Calculated properties

Compound  Symmetry  System  Theory  Remark  Result
Ru3CoNi2Al6  I4/mmm, #139  neutral Co(Ru) center (site 2 of 2), 24-atom cell  DFT-r2SCAN  -  average outward relaxation of the first-neighbor shell around the defect -0.027 angstrom; maximum host-atom displacement 0.028 angstrom
MoMnCo2  P4/mmm, #123  neutral v(Mn) center, 32-atom cell  DFT-r2SCAN  doubtful  average outward relaxation of the first-neighbor shell around the defect -0.032 angstrom; maximum host-atom displacement 0.042 angstrom
AgNiSO4F  P-1  neutral Ni-on-S antisite, 32-atom cell  DFT-r2SCAN  -  average outward relaxation of the first-neighbor shell around the defect 0.287 angstrom; maximum host-atom displacement 0.630 angstrom
In2GaAl3Sb6  Pmm2, #25  neutral v(Al) center (site 2 of 2), 48-atom cell  DFT-r2SCAN  -  average outward relaxation of the first-neighbor shell around the defect -0.257 angstrom; maximum host-atom displacement 0.340 angstrom
HfPd5Al  P4/mmm, #123  neutral Al(Pd) center (11-fold site), 56-atom cell  DFT-r2SCAN  -  average outward relaxation of the first-neighbor shell around the defect -0.017 angstrom; maximum host-atom displacement 0.197 angstrom
Ba3Sc2TaO9  P-3m1, #164  neutral Sc(Ba) center (site 1 of 2), 30-atom cell  DFT-r2SCAN  -  average outward relaxation of the first-neighbor shell around the defect -0.028 angstrom; maximum host-atom displacement 0.662 angstrom
barium orthogermanate  P21/m, #11  neutral v(Ba) center (6-fold site), 28-atom cell  DFT-HSE06  -  average outward relaxation of the first-neighbor shell around the defect 0.002 angstrom; maximum host-atom displacement 1.248 angstrom
Mg2Rh3Ge2  R-3m, #166  neutral v(Ge) center, 28-atom cell  DFT-r2SCAN  -  average outward relaxation of the first-neighbor shell around the defect -0.027 angstrom; maximum host-atom displacement 0.164 angstrom
BaSr2CrF8  P-1, #2  neutral Ba(Sr) center, 36-atom cell  DFT-HSE06  -  average outward relaxation of the first-neighbor shell around the defect 0.101 angstrom; maximum host-atom displacement 0.161 angstrom
Ta6Nb  R-3, #148  neutral Ta(Nb) center, 35-atom cell  DFT-r2SCAN  -  average outward relaxation of the first-neighbor shell around the defect 0.011 angstrom; maximum host-atom displacement 0.018 angstrom
Ta2IrGa3  P63/mmc, #194  neutral v(Ga) center, 36-atom cell  DFT-r2SCAN  doubtful: the result may have an error that comes from the set-up or the analysis  average outward relaxation of the first-neighbor shell around the defect -0.080 angstrom
Cd3Hg2ZnTe6  Pm, #6  neutral v(Hg) center (site 2 of 2), 24-atom cell  DFT-r2SCAN  -  average outward relaxation of the first-neighbor shell around the defect -0.192 angstrom; maximum host-atom displacement 0.329 angstrom
Fe2AlSi  Pm-3m, #221  neutral Si(Al) center (8-fold site), 32-atom cell  DFT-r2SCAN  -  average outward relaxation of the first-neighbor shell around the defect -0.048 angstrom; maximum host-atom displacement 0.048 angstrom
Ca2MnPt4Ga3  P-4m2, #115  neutral Ca(Pt) center (site 2 of 3), 30-atom cell  DFT-r2SCAN  -  average outward relaxation of the first-neighbor shell around the defect 0.239 angstrom; maximum host-atom displacement 0.241 angstrom
ScAlTa2O8  P2/m  neutral O vacancy (next to 2 Sc and 1 Ta), 24-atom cell  DFT-r2SCAN  -  average outward relaxation of the first-neighbor shell around the defect 0.079 angstrom; maximum host-atom displacement 0.147 angstrom
In3Ga4P6As  Cm, #8  neutral v(In) center (site 2 of 3), 28-atom cell  DFT-r2SCAN  -  average outward relaxation of the first-neighbor shell around the defect -0.224 angstrom; maximum host-atom displacement 0.245 angstrom
Mg3Ni2In2  R-3m  neutral In vacancy, 28-atom cell  DFT-r2SCAN  -  average outward relaxation of the first-neighbor shell around the defect -0.139 angstrom; maximum host-atom displacement 0.453 angstrom
Zr5CuSb3  P63/mcm, #193  neutral Sb(Cu) center, 36-atom cell  DFT-r2SCAN  -  average outward relaxation of the first-neighbor shell around the defect 0.090 angstrom; maximum host-atom displacement 0.116 angstrom
CsNa2Bi  Pmmn  neutral Cs vacancy, 32-atom cell  DFT-r2SCAN  -  average outward relaxation of the first-neighbor shell around the defect -0.057 angstrom; maximum host-atom displacement 0.186 angstrom
PdAg8  I4/mmm  neutral Ag vacancy (next to 10 Ag and 2 Pd), 27-atom cell  DFT-r2SCAN  -  average outward relaxation of the first-neighbor shell around the defect -0.035 angstrom; maximum host-atom displacement 0.092 angstrom
AlNbCN  P3m1  neutral Al-on-C antisite, 36-atom cell  DFT-r2SCAN  -  average outward relaxation of the first-neighbor shell around the defect 0.401 angstrom; maximum host-atom displacement 0.571 angstrom
ZrNb2N3  P-6m2  neutral N vacancy (site 1 of 3), 48-atom cell  DFT-r2SCAN  -  average outward relaxation of the first-neighbor shell around the defect 0.007 angstrom; maximum host-atom displacement 0.037 angstrom
ScTiNi4Ga2  P-6m2, #187  neutral v(Ni) center (next to 3 Ga, 4 Ni, 3 Sc and 1 Ti), 32-atom cell  DFT-r2SCAN  -  average outward relaxation of the first-neighbor shell around the defect 0.005 angstrom; maximum host-atom displacement 0.162 angstrom
BaP2O4H4  P2/c  neutral O vacancy, 44-atom cell  r2SCAN+D3(BJ)  -  average outward relaxation of the first-neighbor shell around the defect -0.215 angstrom; maximum host-atom displacement 0.228 angstrom